{"compound": "YPt3P", "space_group": "Pm", "system": "neutral vacancy on the Pt sublattice (9-fold site), 30-atom cell, from the pure elements", "method": "GAM", "remark": "doubtful: it includes the strain energy of another functional's geometry", "E_f [eV]": 1.6}
{"compound": "L12 ScAl3", "system": "neutral vacancy on the Al sublattice, 32-atom cell, Sc-rich", "method": "rSCAN", "remark": "doubtful: it includes the strain energy of another functional's geometry", "E_f [eV]": 0.9}
{"compound": "Cu2Sn3", "system": "(0001) film, about 8 Å thick", "method": "rev-vdW-DF2", "theoretical energy gap [eV]": 0.0}
{"compound": "VRuGa", "space_group": "I4mm", "system": "Mo replacing vanadium, 1 in 9", "method": "r2SCAN meta-GGA", "energy of substitution [eV]": 0.7}
{"compound": "Sc2FeAl4Si2", "space_group": "I4/mmm", "system": "neutral vacancy on the Al sublattice, 36-atom cell, from the pure elements", "method": "r2SCAN-L", "remark": "doubtful: it includes the strain energy of another functional's geometry", "E_f [eV]": 2.2}
{"compound": "Sc4Ru2PdGa", "space_group": "R-3m", "system": "(11-20) surface, 9.1 Å film", "method": "HSE06 hybrid DFT", "work function [eV]": 3.7}
{"compound": "CaSc4Zn5", "space_group": "P4/mmm", "system": "(101) surface, 13.2 Å film", "method": "r2SCAN+D3(BJ)", "surface energy [J/m²]": 1.7}
{"compound": "LiCa4B3N6", "space_group": "Im-3m", "system": "neutral vacancy on the B sublattice, 28-atom cell", "method": "TASK", "total spin moment per cell [Bohr magnetons]": 1, "highest spin moment of any atom [Bohr magnetons]": 0.336}